Calculated properties

HSE06 run on tungsten digermanide (WGe2) in I4/mmm (remark: doubtful: it includes the strain energy of another functional's geometry) finished: ΔE_f = 0.1 eV/atom
r²SCAN run on Sn2PbK2Se4 in C2/m finished: ΔE_f = -0.8 eV/atom
rev-vdW-DF2 run on SnAl2Br6 in R3 finished: ΔE_f = -1.1 eV/atom
r2SCAN+rVV10 run on TaNb4N5 in Cm (remark: doubtful: it includes the strain energy of another functional's geometry) finished: ΔE_f = -1.5 eV/atom
SCAN+rVV10 run on CdPb2Te3 in Immm (remark: doubtful: it includes the strain energy of another functional's geometry) finished: ΔE_f = -0.3 eV/atom
r2SCAN+SOC run on InAg3La3 in P-1 (remark: doubtful: it includes the strain energy of another functional's geometry) finished: ΔE_f = -0.3 eV/atom
LDA run on pyrite-type ZnSe2 in Pa-3 finished: ΔE_f = -0.3 eV/atom
r²SCAN run on Ba3Ta2O7 in I4/mmm finished: ΔE_f = -3.1 eV/atom
r2SCAN+SOC run on CaLaS2 in P4/mmm finished: ΔE_f = -2.4 eV/atom
PET-OMat-S (machine-learned potential) run on WNiAl2 in Fm-3m finished: ΔE_f = 0.0 eV/atom
MS1 run on PbMg2F6 in P-31m (remark: doubtful: it includes the strain energy of another functional's geometry) finished: ΔE_f = -3.1 eV/atom
PET-OMAD-S+D3(BJ) (machine-learned potential) run on Ga2Te4Se in C2/m finished: ΔE_f = -0.2 eV/atom
r2SCAN+D3(BJ) run on V2PtTe6 in C2/m, freestanding sheet, layer count 1 finished: ΔE_f = -0.3 eV/atom
mBEEF run on HfMnAs2 in P-3m1 (remark: doubtful: it includes the strain energy of another functional's geometry) finished: ΔE_f = -0.7 eV/atom
WC run on Co3Si2Ge in P-3m1 finished: ΔE_f = -0.3 eV/atom
HSE06 run on Hf3Co2NiSi3 in P3m1 (remark: doubtful: it includes the strain energy of another functional's geometry) finished: ΔE_f = -0.3 eV/atom
SevenNet-l3i5 (machine-learned potential) run on plutonium oxyfluoride (PuOF) in P4/nmm finished: ΔE_f = -3.5 eV/atom
PET-OMat-S (machine-learned potential) run on WTi3 in Cmcm finished: ΔE_f = 0.0 eV/atom
optB88-vdW run on PtNbS2Se2 in Pm, freestanding sheet, layer count 1 (remark: doubtful: it includes the strain energy of another functional's geometry) finished: ΔE_f = -0.6 eV/atom
HSE06 run on MoNbTaP3 in Amm2 (remark: doubtful: it includes the strain energy of another functional's geometry) finished: ΔE_f = -1.0 eV/atom
r²SCAN run on Co2Fe7Zr2Hf in C2 finished: ΔE_f = -0.2 eV/atom
LDA run on U2SbN2 in P-3m1 (remark: doubtful: it includes the strain energy of another functional's geometry) finished: ΔE_f = -1.2 eV/atom
optB88-vdW run on Nb2TaAs in I-4 (remark: doubtful: it includes the strain energy of another functional's geometry) finished: ΔE_f = -0.3 eV/atom
LDA run on Ge5Se6 in C2/m (remark: doubtful: it includes the strain energy of another functional's geometry) finished: ΔE_f = -0.2 eV/atom